First-principles data

With DFT (r2SCAN), we obtain for monoclinic manganese gold silicide (MnAuSi₂) (P2₁/m) an average volume per atom of 15.2 Å³ per atom.
Calculations on cubic palladium hydride (Pd₄H₃) (Pm-3m) with DFT (r2SCAN) yield an average volume per atom of 9.6 Å³ per atom.
Calculations on orthorhombic indium molybdenum nitride (InMo₃N₅) (Pmm2) with DFT (r2SCAN) yield an average volume per atom of 11.5 Å³ per atom.
Calculations on SnGeSi2 (R32) with DFT (r2SCAN) yield an average volume per atom of 25.1 Å³ per atom.
With r2SCAN+rVV10, we obtain for monoclinic Al₂GeSiTe₆ (Cm) an average volume per atom of 29.6 Å³ per atom.
With DFT (r2SCAN), we obtain for hexagonal magnesium scandium aluminum nitride (Mg₃ScAlN₄) (P6₃mc) an average volume per atom of 12.3 Å³ per atom.
With r2SCAN+rVV10, we obtain for monoclinic Cd₃TeO₅ (P2₁) an average volume per atom of 13.7 Å³ per atom.
Calculations on tetragonal cobalt nickel phosphide (CoNi₂P) (P4/nmm) with r2SCAN+rVV10 yield an average volume per atom of 11.0 Å³ per atom.
With DFT (r2SCAN), we obtain for hexagonal tungsten ruthenium carbide (W₂RuC) (P6₃/mmc) an average volume per atom of 12.9 Å³ per atom.
With r2SCAN+U, we obtain for CoIrO3 (P-421m) an average volume per atom of 11.0 Å³ per atom.
With r2SCAN+U, we obtain for monoclinic zirconium titanium oxide (ZrTi₂O₅) (P2₁/c) an average volume per atom of 11.2 Å³ per atom.
Calculations on rhombohedral Ti₆Se₇S₂ (R-3) with DFT (r2SCAN) yield an average volume per atom of 20.6 Å³ per atom.